Computed values

crystal & space group & system & method & remark & result \\
\hline
plumbic oxide (PbO2) & Pnma & point defect Nb_Pb, 12.5% Nb & WC & - & D(E) averaged from about 0.4 eV below to about 0.4 eV above EF 0.095 states/eV per atom \\
Mg2Sc2Ir4B & I4/mmm & point defect Al_Mg, 1 in 8 & DFT (r2SCAN) & - & lattice parameter a 6.004 Å; lattice parameter c 7.533 Å; average distance from the impurity site to its closest neighbour 2.247 Å; relative variation of the volume per atom -0.490 % \\
ordered In0.25Al0.25Ga0.5P0.75Sb0.25 & Pm & - & M05 & - & computed energy band gap 1.08 eV \\
Zr2ZnN & Cmcm & (100) surface plane, 6.5 Å film & hybrid DFT (HSE06) & - & computed energy band gap 0.00 eV \\
VIrCoAl & F-43m & (110) surface plane, 8.3 Å film & DFT (PBEsol) & - & D(E) averaged from about 0.2 eV below to about 0.2 eV above EF 0.777 states/eV per atom; electron spin polarization in an energy window around EF 18.27 %; largest on-site spin moment 0.787 μ_B \\
BaLa3 & P4/mmm & (110) surface, 5.2 Å film & HISS & - & D(E) averaged from about 0.2 eV below to about 0.2 eV above EF 1.220 states/eV per atom \\
LaYO3 & P6/mmm & (10-11) surface, 8.1 Å film & DFT (r2SCAN) & - & IP 4.13 eV \\
PdNiCuIn2 & P3m1 & point defect Pd_i^{×}, 30-atom cell & DFT (r2SCAN) & - & D(E) averaged from about 0.4 eV below to about 0.4 eV above EF 0.417 states/eV per atom \\
BaCa2Mg2Sn2 & R-3m & Pb substituting for Mg, 1 in 8 & DFT (LDA) & - & D(E) averaged from about 0.4 eV below to about 0.4 eV above EF 0.330 states/eV per atom \\
Hf8Ga2C3N3 & P-3m1 & point defect V_N^{×} (site 2 of 2), 48-atom cell & DFT (r2SCAN) & - & D(E) averaged from about 0.4 eV below to about 0.4 eV above EF 0.288 states/eV per atom \\
HfS2 & Fd-3m & (001) surface, 7.7 Å film & DFT (r2SCAN) & - & IP 6.00 eV \\
Ta2Co & I4/mcm & Fe substituting for Co, 1 in 8 & hybrid DFT (HSE06) & - & D(E) averaged from about 0.4 eV below to about 0.4 eV above EF 0.647 states/eV per atom \\
Ti2RuRh & Fm-3m & (110) surface plane, 8.6 Å film & CHGNet 0.3.0 (machine-learned potential) & - & surface formation energy 0.89 J/m2 \\
Rh5Cu & C2/m & - & DFT (PBEsol) & - & V/N 13.2 Å³/atom \\
Ta3Nb4Mn & P4/mmm & (110) surface plane, 11.3 Å film & HISS & doubtful: the cells may be in different spin or electronic states, so their differences needn't come from the stated change & E_vac − EF 4.77 eV \\
GaBN2 & P-4m2 & - & hybrid DFT (HSE06) & - & computed energy band gap 4.41 eV \\
RhZnSb & F-43m & - & DFT (PBEsol) & - & V/N 18.4 Å³/atom \\
YSc7 & Fm-3m & point defect O_i^{×}, 32-atom cell, Y-rich & DFT (LDA) & doubtful: it includes the strain energy of another functional's geometry & E_form -6.70 eV \\
Ti2VGe2 & P4/mbm & (101) surface plane, 7.7 Å film & rev-vdW-DF2 & doubtful: it includes the strain energy of another functional's geometry & surface formation energy 2.17 J/m2 \\
SnSi3 & P-4m2 & neutral Sn-on-Si antisite (site 3 of 5), 24-atom cell, Sn-rich & DFT (LDA) & doubtful: it includes the strain energy of another functional's geometry & E_form 0.20 eV \\
Ru3Ir & P63/mmc & point defect Fe_Ru, 1 in 18 & DFT (PBEsol) & - & D(E) averaged from about 0.4 eV below to about 0.4 eV above EF 0.855 states/eV per atom; electron spin polarization in an energy window around EF 1.61 %; net μ_spin per cell 1.302 μ_B; largest on-site spin moment 1.603 μ_B \\
Bi2S2Se & Immm & - & DFT (PBEsol) & doubtful & directional harmonic mean hole mass ⟨1/mh*⟩⁻¹ 0.221 m_0 \\
Co2HfSi2 & Fmmm & - & DFT (PBEsol) & doubtful: it relaxed to a cell whose proportions differ from the given one's by over 8% & computed energy band gap 0.00 eV \\
Y2Pd4GaSn3 & P-4m2 & point defect V_Y^{×}, 30-atom cell & DFT (PBEsol) & - & D(E) averaged from about 0.4 eV below to about 0.4 eV above EF 0.522 states/eV per atom \\